We ran r²SCAN on Zn3BeO4 [No. 31] and found that its mean phonon frequency (Zn) is 189 cm-1, its mean phonon frequency (Be) is 633 cm-1 and its mean phonon frequency (O) is 477 cm-1. When Na5Zr2F13 [No. 12] is calculated with r²SCAN, the mean phonon frequency (Na) is 185 cm-1, the mean phonon frequency (Zr) is 254 cm-1 and the mean phonon frequency (F) is 287 cm-1. We ran r²SCAN on La3V2N6 [No. 139] and found that its mean phonon frequency (La) is 133 cm-1, its mean phonon frequency (V) is 303 cm-1 and its mean phonon frequency (N) is 431 cm-1. We ran r²SCAN on gallium antimonate [No. 65] and found that its mean phonon frequency (Ga) is 229 cm-1, its mean phonon frequency (Sb) is 246 cm-1 and its mean phonon frequency (O) is 492 cm-1. We ran r²SCAN on NaHoP2O7 [No. 14] and found that its mean phonon frequency (Na) is 162 cm-1, its mean phonon frequency (Ho) is 135 cm-1, its mean phonon frequency (P) is 650 cm-1 and its mean phonon frequency (O) is 511 cm-1. When Sr4TiRuO8 [Cmmm] is calculated with r²SCAN, the mean phonon frequency is 293 cm-1, the Debye temperature of the mean phonon frequency is 562 K, the widest phonon gap is 108 cm-1, the zero point energy is 54.5 meV/atom and the isochoric specific heat at 298 K is 0.460 J/(g K). When SbSiTe3 [No. 148] is calculated with r²SCAN+rVV10, the mean phonon frequency (Sb) is 92 cm-1, the mean phonon frequency (Si) is 324 cm-1 and the mean phonon frequency (Te) is 93 cm-1. When As2TeSe6 [No. 12] is calculated with r²SCAN+rVV10, the mean phonon frequency (As) is 135 cm-1, the mean phonon frequency (Te) is 114 cm-1 and the mean phonon frequency (Se) is 121 cm-1.